Relaxed structures from a DFT study of Mg at the coincidence interface of Cu(111) with two sheets of 2H-MoS2

They can include metastable forms and reference structures, such as a clean host or a free molecule. Learned potentials proposed many of the starting structures, and made any amorphous part.

A periodic cell (Cu113MgMo24S48), relaxed in r2SCAN+rVV10 with the first 31 atoms held:
186
Lattice="-10.0695 4.3602 0 1.2587 -10.9005 0 0 0 24.2559" pbc="T T T"
Cu -2.632 -4.004 0.628
Cu -3.869 -6.248 0.667
Cu -1.297 -6.196 0.668
Cu -5.198 -4.065 0.668
Cu -0.071 -3.953 0.667
Cu -3.957 -1.812 0.667
Cu -1.402 -1.752 0.668
Cu 1.121 -10.512 0.813
Cu -2.593 -8.385 0.753
Cu -0.075 -8.361 0.813
Cu -6.429 -6.229 0.761
Cu -7.684 -4.04 0.813
Cu -8.876 -1.82 0.761
Cu -6.446 -1.847 0.753
Cu -7.65 0.378 0.776
Cu -5.177 0.36 0.776
Cu -2.661 0.397 0.761
Cu -6.398 2.511 0.776
Cu -8.927 2.58 0.753
S -2.632 -4.004 22.599
S -2.005 -9.454 22.706
S -7.037 -7.277 22.706
S -3.888 -6.867 22.655
S -0.783 -6.52 22.654
S -8.926 -4.731 22.714
S -5.735 -4.347 22.654
S -7.665 -1.823 22.706
S -4.483 -1.485 22.655
S -1.378 -1.145 22.654
S -9.595 0.699 22.655
S -6.408 1.083 22.722
Cu -2.609 -6.9 2.736
Cu -3.884 -4.742 2.693
Cu -1.37 -4.721 2.693
Cu -5.151 -2.579 2.737
Cu -2.645 -2.554 2.693
Cu -0.138 -2.538 2.736
Cu -1.365 -9.085 2.81
Cu -7.679 -6.906 2.81
Cu -5.136 -6.909 2.767
Cu -0.103 -6.897 2.785
Cu -6.401 -4.75 2.785
Cu -7.666 -2.564 2.81
Cu -8.935 -0.361 2.766
Cu -6.412 -0.385 2.788
Cu -3.897 -0.385 2.766
Cu -1.394 -0.369 2.784
Cu -7.678 1.819 2.787
Cu -5.137 1.813 2.788
Cu -8.926 -4.732 2.851
Cu -0.123 -9.83 4.85
Cu -3.883 -7.629 4.813
Cu -1.377 -7.628 4.826
Cu -7.66 -5.465 4.85
Cu -5.134 -5.457 4.814
Cu -2.631 -5.449 4.79
Cu -0.129 -5.45 4.813
Cu -6.397 -3.288 4.825
Cu -3.883 -3.292 4.79
Cu -1.388 -3.287 4.789
Cu -7.673 -1.1 4.824
Cu -5.146 -1.117 4.812
Cu -2.639 -1.12 4.813
Cu -0.128 -1.112 4.824
Cu -8.942 1.079 4.811
Cu -6.41 1.078 4.815
Cu -3.893 1.073 4.824
Cu -7.665 3.261 4.824
Cu -8.93 -3.273 4.85
Cu 1.131 -10.563 6.875
Cu -2.637 -8.361 6.865
Cu -0.12 -8.361 6.876
Cu -6.397 -6.197 6.876
Cu -3.88 -6.181 6.883
Cu -1.381 -6.174 6.888
Cu -7.658 -4.017 6.876
Cu -5.135 -4.019 6.889
Cu -2.636 -4.013 6.907
Cu -0.136 -4.006 6.88
Cu -3.892 -1.852 6.882
Cu -8.932 -1.819 6.875
Cu -6.401 -1.838 6.865
Cu -1.391 -1.846 6.886
Cu -7.673 0.349 6.858
Cu -5.153 0.343 6.859
Cu -2.647 0.337 6.875
Cu -8.938 2.52 6.863
Cu -6.408 2.529 6.859
Cu -1.378 -9.093 8.886
Cu -7.681 -6.932 8.885
Cu -5.12 -6.936 8.915
Cu -2.609 -6.917 8.945
Cu -0.11 -6.894 8.929
Cu -6.391 -4.769 8.931
Cu -8.93 -4.745 8.892
Cu -7.661 -2.57 8.886
Cu -5.162 -2.592 8.945
Cu -0.141 -2.544 8.941
Cu -6.417 -0.375 8.904
Cu -3.922 -0.408 8.913
Cu -1.409 -0.391 8.928
Cu -8.939 -0.35 8.91
Cu -7.661 1.794 8.902
Cu -5.16 1.787 8.904
Cu -3.881 -4.758 9
Cu -1.374 -4.724 8.998
Cu -2.657 -2.569 8.999
Cu -0.112 -9.819 10.904
Cu -3.823 -7.662 10.944
Cu -7.69 -5.475 10.906
Cu -8.923 -3.307 10.905
Cu -5.2 -1.17 10.943
Cu -7.708 -1.142 10.865
Cu -8.96 1.134 10.937
Cu -3.852 1.054 10.865
Cu -7.682 3.291 10.865
Cu -1.316 -7.674 10.97
Cu -5.158 -5.532 11.022
Cu -0.068 -5.445 11.019
Cu -6.466 -3.336 10.971
Cu -2.687 -1.079 11.019
Cu -0.132 -1.048 10.965
Cu -2.585 -5.491 11.061
Cu -3.94 -3.326 11.061
Cu -1.387 -3.236 11.06
Mg -6.414 1.068 11.276
S -3.663 -8.684 13.251
S -0.552 -8.353 13.259
S -8.716 -6.573 13.258
S -5.545 -6.142 13.294
S -2.435 -5.789 13.345
S -7.433 -3.634 13.26
S -4.271 -3.286 13.345
S -1.186 -2.948 13.343
S -9.392 -1.105 13.292
S -6.164 -0.776 13.252
S -3.023 -0.415 13.292
S -8.132 1.799 13.25
Mo -8.924 -4.733 14.843
Mo -6.406 1.08 14.825
Mo -1.995 -9.467 14.851
Mo -7.029 -7.266 14.851
Mo -3.897 -6.899 14.889
Mo -0.753 -6.556 14.892
Mo -5.777 -4.358 14.893
Mo -2.63 -4.007 14.942
Mo -7.677 -1.827 14.852
Mo -4.501 -1.464 14.889
Mo -1.361 -1.106 14.891
Mo -9.562 0.702 14.887
S -3.685 -8.749 16.402
S -0.529 -8.391 16.415
S -8.695 -6.535 16.415
S -5.582 -6.185 16.439
S -7.478 -3.634 16.416
S -9.337 -1.113 16.437
S -6.209 -0.722 16.402
S -3.04 -0.361 16.437
S -8.065 1.811 16.401
S -2.424 -5.846 16.473
S -4.326 -3.265 16.474
S -1.14 -2.908 16.472
S -3.912 -6.93 19.521
S -0.73 -6.567 19.523
S -5.801 -4.372 19.523
S -2.632 -4.005 19.474
S -4.525 -1.435 19.52
S -1.365 -1.078 19.523
S -9.529 0.709 19.521
S -2.007 -9.441 19.551
S -7.048 -7.286 19.551
S -8.926 -4.732 19.564
S -7.653 -1.829 19.551
S -6.408 1.082 19.557
Mo -2.429 -5.817 21.043
Mo -4.303 -3.274 21.043
Mo -1.164 -2.923 21.043
Mo -3.687 -8.724 21.108
Mo -0.539 -8.363 21.114
Mo -8.716 -6.554 21.114
Mo -5.573 -6.183 21.087
Mo -7.452 -3.639 21.114
Mo -9.345 -1.103 21.087
Mo -6.191 -0.732 21.108
Mo -3.047 -0.369 21.087
Mo -8.087 1.801 21.108

A periodic cell (Cu113MgMo24S48), relaxed in r2SCAN+rVV10 with the first 31 atoms held:
186
Lattice="-10.0695 4.3602 0 1.2587 -10.9005 0 0 0 24.2559" pbc="T T T"
Cu -2.632 -4.004 0.628
Cu -3.869 -6.248 0.667
Cu -1.297 -6.196 0.668
Cu -5.198 -4.065 0.668
Cu -0.071 -3.953 0.667
Cu -3.957 -1.812 0.667
Cu -1.402 -1.752 0.668
Cu 1.121 -10.512 0.813
Cu -2.593 -8.385 0.753
Cu -0.075 -8.361 0.813
Cu -6.429 -6.229 0.761
Cu -7.684 -4.04 0.813
Cu -8.876 -1.82 0.761
Cu -6.446 -1.847 0.753
Cu -7.65 0.378 0.776
Cu -5.177 0.36 0.776
Cu -2.661 0.397 0.761
Cu -6.398 2.511 0.776
Cu -8.927 2.58 0.753
S -2.632 -4.004 22.599
S -2.005 -9.454 22.706
S -7.037 -7.277 22.706
S -3.888 -6.867 22.655
S -0.783 -6.52 22.654
S -8.926 -4.731 22.714
S -5.735 -4.347 22.654
S -7.665 -1.823 22.706
S -4.483 -1.485 22.655
S -1.378 -1.145 22.654
S -9.595 0.699 22.655
S -6.408 1.083 22.722
Cu -2.61 -6.896 2.735
Cu -3.887 -4.74 2.695
Cu -1.372 -4.718 2.693
Cu -5.153 -2.578 2.735
Cu -2.648 -2.551 2.695
Cu -0.142 -2.534 2.736
Cu -1.365 -9.081 2.809
Cu -7.682 -6.904 2.811
Cu -5.139 -6.906 2.767
Cu -0.104 -6.893 2.784
Cu -6.404 -4.749 2.787
Cu -7.668 -2.562 2.809
Cu -8.937 -0.357 2.764
Cu -6.414 -0.383 2.786
Cu -3.898 -0.382 2.765
Cu -1.397 -0.366 2.786
Cu -7.681 1.823 2.786
Cu -5.137 1.817 2.785
Cu -8.927 -4.73 2.852
Cu -3.887 -7.622 4.809
Cu -1.379 -7.62 4.822
Cu -5.141 -5.454 4.82
Cu -2.636 -5.443 4.79
Cu -0.133 -5.441 4.812
Cu -6.402 -3.287 4.824
Cu -3.889 -3.287 4.792
Cu -1.393 -3.28 4.79
Cu -7.678 -1.096 4.817
Cu -5.149 -1.114 4.807
Cu -2.644 -1.115 4.816
Cu -0.134 -1.105 4.829
Cu -8.949 1.089 4.809
Cu -6.414 1.086 4.808
Cu -3.893 1.079 4.818
Cu -7.671 3.269 4.825
Cu -0.126 -9.824 4.852
Cu -7.664 -5.461 4.856
Cu -8.933 -3.269 4.85
Cu -5.155 0.349 6.839
Cu -7.682 0.358 6.84
Cu 1.126 -10.555 6.883
Cu -0.132 -8.354 6.876
Cu -2.64 -8.348 6.855
Cu -6.405 -6.191 6.892
Cu -3.889 -6.172 6.887
Cu -1.388 -6.161 6.885
Cu -7.665 -4.012 6.881
Cu -5.141 -4.009 6.894
Cu -2.64 -4.001 6.906
Cu -0.14 -3.993 6.882
Cu -8.939 -1.814 6.871
Cu -6.408 -1.84 6.855
Cu -3.898 -1.843 6.888
Cu -1.397 -1.837 6.893
Cu -2.653 0.347 6.877
Cu -8.946 2.535 6.871
Cu -6.416 2.545 6.852
Cu -6.424 -0.392 8.847
Cu -1.403 -9.084 8.897
Cu -7.677 -6.919 8.925
Cu -5.137 -6.927 8.948
Cu -2.624 -6.902 8.944
Cu -0.129 -6.886 8.924
Cu -6.393 -4.752 8.936
Cu -8.953 -4.729 8.887
Cu -7.672 -2.56 8.894
Cu -8.941 -0.353 8.899
Cu -3.931 -0.393 8.922
Cu -1.421 -0.374 8.927
Cu -7.681 1.817 8.883
Cu -5.158 1.806 8.855
Cu -3.876 -4.736 8.989
Cu -1.375 -4.711 8.998
Cu -5.165 -2.571 8.963
Cu -2.654 -2.552 9.004
Cu -0.136 -2.531 8.957
Cu -6.4 1.034 10.814
Cu -0.152 -9.789 10.907
Cu -3.814 -7.713 10.944
Cu -7.726 -5.408 10.885
Cu -8.932 -3.259 10.901
Cu -7.684 -1.087 10.88
Cu -8.933 1.083 10.933
Cu -3.921 1.062 10.896
Cu -1.326 -7.664 10.97
Cu -5.124 -5.465 11
Cu -0.076 -5.446 11.017
Cu -6.468 -3.3 10.982
Cu -5.236 -1.113 10.979
Cu -2.718 -1.056 11.027
Cu -0.198 -1.029 10.966
Cu -2.595 -5.494 11.057
Cu -3.934 -3.279 11.064
Cu -1.38 -3.234 11.065
Mg -7.679 3.273 11.213
S -9.968 4.288 13.249
S -3.659 -8.732 13.261
S -0.538 -8.386 13.259
S -5.514 -6.163 13.293
S -2.421 -5.821 13.343
S -7.417 -3.656 13.256
S -4.261 -3.306 13.348
S -1.177 -2.976 13.347
S -9.377 -1.131 13.294
S -6.149 -0.781 13.271
S -3.015 -0.443 13.304
S -8.097 1.731 13.283
Mo -8.906 -4.764 14.842
Mo -6.378 1.048 14.848
Mo -1.984 -9.49 14.857
Mo -7.021 -7.302 14.851
Mo -3.87 -6.94 14.892
Mo -0.738 -6.586 14.891
Mo -5.767 -4.381 14.893
Mo -2.619 -4.037 14.944
Mo -7.656 -1.853 14.854
Mo -4.497 -1.494 14.897
Mo -1.348 -1.139 14.896
Mo -9.558 0.676 14.895
S -0.508 -8.419 16.415
S -8.679 -6.565 16.414
S -5.567 -6.216 16.43
S -7.465 -3.664 16.417
S -9.324 -1.143 16.438
S -6.197 -0.757 16.42
S -3.027 -0.389 16.441
S -8.056 1.783 16.411
S -4.92 2.126 16.421
S -2.407 -5.876 16.474
S -4.315 -3.298 16.477
S -1.133 -2.938 16.48
S -3.911 -6.931 19.521
S -0.73 -6.567 19.523
S -5.801 -4.373 19.523
S -2.632 -4.006 19.474
S -4.525 -1.436 19.52
S -1.365 -1.078 19.523
S -9.528 0.708 19.521
S -2.006 -9.442 19.551
S -7.047 -7.287 19.551
S -8.925 -4.733 19.565
S -7.652 -1.83 19.551
S -6.408 1.081 19.557
Mo -2.429 -5.818 21.043
Mo -4.302 -3.274 21.043
Mo -1.163 -2.924 21.043
Mo -3.686 -8.725 21.108
Mo -0.539 -8.363 21.114
Mo -8.715 -6.554 21.114
Mo -5.573 -6.183 21.087
Mo -7.452 -3.639 21.114
Mo -9.345 -1.104 21.087
Mo -6.191 -0.733 21.108
Mo -3.047 -0.37 21.087
Mo -8.087 1.801 21.109

A periodic cell (Cu113MgMo24S48), relaxed in r2SCAN+rVV10 with the first 31 atoms held:
186
Lattice="-10.0695 4.3602 0 1.2587 -10.9005 0 0 0 24.2559" pbc="T T T"
Cu -2.632 -4.004 0.628
Cu -3.869 -6.248 0.667
Cu -1.297 -6.196 0.668
Cu -5.198 -4.065 0.668
Cu -0.071 -3.953 0.667
Cu -3.957 -1.812 0.667
Cu -1.402 -1.752 0.668
Cu 1.121 -10.512 0.813
Cu -2.593 -8.385 0.753
Cu -0.075 -8.361 0.813
Cu -6.429 -6.229 0.761
Cu -7.684 -4.04 0.813
Cu -8.876 -1.82 0.761
Cu -6.446 -1.847 0.753
Cu -7.65 0.378 0.776
Cu -5.177 0.36 0.776
Cu -2.661 0.397 0.761
Cu -6.398 2.511 0.776
Cu -8.927 2.58 0.753
S -2.632 -4.004 22.599
S -2.005 -9.454 22.706
S -7.037 -7.277 22.706
S -3.888 -6.867 22.655
S -0.783 -6.52 22.654
S -8.926 -4.731 22.714
S -5.735 -4.347 22.654
S -7.665 -1.823 22.706
S -4.483 -1.485 22.655
S -1.378 -1.145 22.654
S -9.595 0.699 22.655
S -6.408 1.083 22.722
Cu -2.603 -6.902 2.736
Cu -3.88 -4.745 2.693
Cu -1.366 -4.722 2.694
Cu -5.149 -2.584 2.734
Cu -2.643 -2.555 2.694
Cu -0.137 -2.537 2.735
Cu -1.359 -9.086 2.812
Cu -7.678 -6.908 2.809
Cu -5.132 -6.912 2.765
Cu -0.099 -6.9 2.787
Cu -6.399 -4.755 2.785
Cu -7.664 -2.569 2.81
Cu -8.933 -0.363 2.764
Cu -6.41 -0.389 2.784
Cu -3.894 -0.387 2.765
Cu -1.392 -0.369 2.787
Cu -7.676 1.817 2.784
Cu -5.131 1.81 2.785
Cu -8.924 -4.735 2.855
Cu -3.873 -7.633 4.807
Cu -1.366 -7.632 4.831
Cu -5.127 -5.464 4.814
Cu -2.623 -5.454 4.79
Cu -0.123 -5.454 4.813
Cu -6.392 -3.298 4.824
Cu -3.877 -3.297 4.788
Cu -1.383 -3.289 4.79
Cu -7.67 -1.108 4.816
Cu -5.14 -1.125 4.803
Cu -2.634 -1.122 4.818
Cu -0.126 -1.111 4.828
Cu -8.94 1.078 4.803
Cu -6.404 1.073 4.804
Cu -3.882 1.068 4.822
Cu -7.66 3.26 4.816
Cu -0.117 -9.833 4.861
Cu -7.656 -5.47 4.856
Cu -8.926 -3.28 4.857
Cu -7.669 0.34 6.836
Cu -5.14 0.335 6.837
Cu -6.401 2.53 6.837
Cu 1.139 -10.566 6.895
Cu -2.62 -8.368 6.864
Cu -0.112 -8.374 6.899
Cu -6.39 -6.201 6.877
Cu -3.872 -6.188 6.883
Cu -1.373 -6.183 6.893
Cu -7.653 -4.024 6.885
Cu -5.123 -4.021 6.886
Cu -2.626 -4.022 6.904
Cu -0.126 -4.017 6.878
Cu -3.882 -1.857 6.88
Cu -1.381 -1.852 6.89
Cu -8.925 -1.83 6.876
Cu -6.391 -1.849 6.853
Cu -2.632 0.333 6.892
Cu -8.935 2.519 6.854
Cu -1.371 -9.112 8.934
Cu -7.659 -6.944 8.895
Cu -5.119 -6.938 8.918
Cu -0.106 -6.911 8.934
Cu -8.921 -4.757 8.933
Cu -6.369 -4.757 8.921
Cu -7.641 -2.563 8.887
Cu -0.119 -2.579 8.939
Cu -8.924 -0.371 8.911
Cu -6.402 -0.394 8.854
Cu -3.905 -0.412 8.91
Cu -7.667 1.79 8.853
Cu -5.15 1.795 8.851
Cu -2.619 -6.928 8.953
Cu -3.872 -4.762 8.999
Cu -1.365 -4.744 9
Cu -5.142 -2.583 8.955
Cu -2.639 -2.588 8.987
Cu -1.389 -0.408 8.96
Cu -6.417 1.058 10.836
Cu -7.599 -5.509 10.886
Cu -8.869 -3.25 10.891
Cu -7.652 -1.087 10.888
Cu -0.063 -1.131 10.943
Cu -3.965 1.04 10.87
Cu -7.624 3.209 10.893
Cu -3.85 -7.725 10.973
Cu -1.338 -7.626 10.961
Cu -5.127 -5.558 11.025
Cu -0.044 -5.436 11.023
Cu -6.442 -3.331 10.974
Cu -5.232 -1.123 10.966
Cu -2.73 -1.138 10.999
Cu -8.873 1.097 10.958
Cu -2.594 -5.489 11.065
Cu -3.948 -3.329 11.062
Cu -1.36 -3.252 11.057
Mg -0.109 -9.848 11.213
S -3.674 -8.677 13.269
S -0.564 -8.303 13.282
S -8.705 -6.559 13.254
S -5.534 -6.125 13.299
S -2.431 -5.764 13.349
S -7.429 -3.608 13.263
S -4.273 -3.266 13.346
S -1.178 -2.921 13.343
S -9.382 -1.071 13.298
S -6.17 -0.732 13.266
S -3.025 -0.393 13.282
S -8.099 1.816 13.263
Mo -6.4 1.104 14.839
Mo -2.002 -9.441 14.862
Mo -7.022 -7.249 14.854
Mo -3.884 -6.882 14.895
Mo -0.749 -6.516 14.902
Mo -8.914 -4.705 14.853
Mo -5.775 -4.337 14.896
Mo -2.627 -3.981 14.943
Mo -7.667 -1.804 14.857
Mo -4.507 -1.443 14.888
Mo -1.361 -1.085 14.894
Mo -9.553 0.739 14.89
S -3.679 -8.725 16.419
S -0.525 -8.362 16.42
S -8.691 -6.513 16.415
S -5.576 -6.166 16.439
S -7.473 -3.612 16.423
S -9.329 -1.079 16.441
S -6.204 -0.704 16.413
S -3.041 -0.342 16.437
S -8.062 1.839 16.413
S -2.419 -5.815 16.481
S -4.324 -3.242 16.474
S -1.137 -2.881 16.474
S -3.912 -6.929 19.521
S -0.73 -6.566 19.523
S -5.801 -4.371 19.523
S -2.632 -4.004 19.474
S -4.525 -1.434 19.521
S -1.365 -1.077 19.523
S -9.529 0.71 19.521
S -2.006 -9.441 19.551
S -7.047 -7.285 19.551
S -8.925 -4.732 19.565
S -7.652 -1.828 19.551
S -6.408 1.082 19.557
Mo -2.429 -5.817 21.043
Mo -4.303 -3.273 21.043
Mo -1.163 -2.923 21.043
Mo -3.687 -8.724 21.108
Mo -0.539 -8.362 21.114
Mo -8.715 -6.553 21.115
Mo -5.573 -6.182 21.087
Mo -7.452 -3.638 21.114
Mo -9.345 -1.102 21.087
Mo -6.191 -0.732 21.109
Mo -3.048 -0.369 21.087
Mo -8.087 1.802 21.109

A periodic cell (Cu113MgMo24S48), relaxed in r2SCAN+rVV10 with the first 31 atoms held:
186
Lattice="-10.0695 4.3602 0 1.2587 -10.9005 0 0 0 24.2559" pbc="T T T"
Cu -2.632 -4.004 0.628
Cu -3.869 -6.248 0.667
Cu -1.297 -6.196 0.668
Cu -5.198 -4.065 0.668
Cu -0.071 -3.953 0.667
Cu -3.957 -1.812 0.667
Cu -1.402 -1.752 0.668
Cu 1.121 -10.512 0.813
Cu -2.593 -8.385 0.753
Cu -0.075 -8.361 0.813
Cu -6.429 -6.229 0.761
Cu -7.684 -4.04 0.813
Cu -8.876 -1.82 0.761
Cu -6.446 -1.847 0.753
Cu -7.65 0.378 0.776
Cu -5.177 0.36 0.776
Cu -2.661 0.397 0.761
Cu -6.398 2.511 0.776
Cu -8.927 2.58 0.753
S -2.632 -4.004 22.599
S -2.005 -9.454 22.706
S -7.037 -7.277 22.706
S -3.888 -6.867 22.655
S -0.783 -6.52 22.654
S -8.926 -4.731 22.714
S -5.735 -4.347 22.654
S -7.665 -1.823 22.706
S -4.483 -1.485 22.655
S -1.378 -1.145 22.654
S -9.595 0.699 22.655
S -6.408 1.083 22.722
Cu -2.61 -6.885 2.733
Cu -3.886 -4.729 2.694
Cu -1.372 -4.707 2.693
Cu -5.153 -2.568 2.737
Cu -2.648 -2.541 2.696
Cu -0.142 -2.524 2.736
Cu -1.367 -9.071 2.809
Cu -7.683 -6.894 2.809
Cu -5.138 -6.897 2.763
Cu -0.106 -6.883 2.783
Cu -6.404 -4.739 2.784
Cu -7.668 -2.553 2.809
Cu -6.413 -0.375 2.786
Cu -3.898 -0.373 2.768
Cu -1.398 -0.355 2.786
Cu -8.936 -0.348 2.763
Cu -7.68 1.831 2.784
Cu -5.137 1.826 2.784
Cu -8.931 -4.718 2.851
Cu -3.884 -7.604 4.803
Cu -1.381 -7.599 4.822
Cu -7.67 -5.439 4.847
Cu -5.139 -5.433 4.812
Cu -2.635 -5.421 4.788
Cu -0.131 -5.42 4.81
Cu -6.403 -3.267 4.825
Cu -3.888 -3.267 4.794
Cu -1.391 -3.258 4.795
Cu -8.938 -3.247 4.85
Cu -7.676 -1.077 4.818
Cu -5.148 -1.097 4.811
Cu -2.643 -1.096 4.822
Cu -0.137 -1.085 4.826
Cu -8.946 1.106 4.806
Cu -6.411 1.101 4.806
Cu -3.893 1.098 4.823
Cu -7.67 3.287 4.815
Cu -0.131 -9.803 4.852
Cu -7.677 0.385 6.842
Cu -5.151 0.373 6.846
Cu -6.411 2.57 6.837
Cu 1.115 -10.521 6.878
Cu -2.64 -8.323 6.86
Cu -0.135 -8.323 6.878
Cu -6.414 -6.155 6.862
Cu -3.885 -6.143 6.874
Cu -1.384 -6.13 6.877
Cu -7.676 -3.977 6.877
Cu -5.14 -3.982 6.89
Cu -2.639 -3.972 6.909
Cu -0.134 -3.962 6.886
Cu -8.936 -1.777 6.872
Cu -6.405 -1.81 6.861
Cu -3.895 -1.818 6.894
Cu -1.394 -1.808 6.907
Cu -2.651 0.37 6.886
Cu -8.949 2.564 6.856
Cu -1.404 -9.059 8.901
Cu -7.703 -6.869 8.88
Cu -5.146 -6.875 8.892
Cu -2.622 -6.868 8.94
Cu -0.116 -6.842 8.911
Cu -8.96 -4.693 8.899
Cu -6.414 -4.704 8.91
Cu -7.671 -2.512 8.896
Cu -6.416 -0.35 8.86
Cu -3.925 -0.369 8.927
Cu -8.93 -0.3 8.92
Cu -5.162 1.85 8.872
Cu -7.683 1.857 8.853
Cu -3.882 -4.714 8.993
Cu -1.362 -4.671 8.985
Cu -5.161 -2.54 8.966
Cu -2.652 -2.525 9.017
Cu -0.128 -2.494 8.977
Cu -1.415 -0.346 8.959
Cu -6.456 1.1 10.82
Cu -7.725 3.318 10.842
Cu -0.151 -9.755 10.94
Cu -1.293 -7.619 10.925
Cu -7.705 -5.41 10.893
Cu -8.911 -3.24 10.9
Cu -7.682 -1.051 10.898
Cu -3.929 1.083 10.888
Cu -5.215 -5.413 10.97
Cu -2.55 -5.393 11.034
Cu -0.047 -5.398 11.011
Cu -6.471 -3.255 10.972
Cu -5.24 -1.063 10.987
Cu -2.701 -1.036 11.048
Cu -0.143 -0.984 11.01
Cu -8.897 1.181 10.989
Cu -3.94 -3.257 11.067
Cu -1.347 -3.184 11.072
Mg -3.889 -7.576 11.178
S -0.512 -8.497 13.26
S -5.528 -6.283 13.265
S -2.399 -5.908 13.316
S -7.404 -3.752 13.26
S -4.246 -3.388 13.347
S -9.354 -1.217 13.294
S -6.139 -0.875 13.286
S -2.993 -0.538 13.328
S -8.089 1.655 13.28
S -4.888 2.002 13.32
S -9.954 4.187 13.282
S -1.155 -3.056 13.358
Mo -3.859 -7.032 14.875
Mo -0.721 -6.684 14.883
Mo -8.889 -4.858 14.852
Mo -5.743 -4.484 14.883
Mo -2.605 -4.13 14.938
Mo -7.639 -1.951 14.862
Mo -4.483 -1.587 14.912
Mo -1.335 -1.233 14.917
Mo -9.533 0.586 14.901
Mo -6.394 0.941 14.867
Mo -3.202 1.306 14.884
Mo -8.262 3.493 14.857
S -0.482 -8.5 16.429
S -5.541 -6.313 16.422
S -7.436 -3.763 16.417
S -9.314 -1.242 16.437
S -6.188 -0.859 16.437
S -8.051 1.691 16.432
S -4.909 2.036 16.421
S -9.917 4.243 16.428
S -2.396 -5.974 16.458
S -4.3 -3.402 16.476
S -1.121 -3.042 16.485
S -3.013 -0.49 16.467
S -3.911 -6.933 19.521
S -0.729 -6.569 19.524
S -5.8 -4.375 19.524
S -2.631 -4.009 19.475
S -4.524 -1.438 19.521
S -1.363 -1.081 19.523
S -9.528 0.706 19.521
S -2.005 -9.444 19.551
S -7.046 -7.289 19.552
S -8.924 -4.735 19.565
S -7.652 -1.832 19.552
S -6.407 1.079 19.558
Mo -2.429 -5.819 21.043
Mo -4.302 -3.276 21.043
Mo -1.163 -2.925 21.043
Mo -3.686 -8.726 21.109
Mo -0.538 -8.365 21.115
Mo -8.715 -6.556 21.115
Mo -5.572 -6.185 21.088
Mo -7.452 -3.641 21.115
Mo -9.344 -1.105 21.087
Mo -6.191 -0.734 21.109
Mo -3.047 -0.371 21.087
Mo -8.087 1.799 21.109
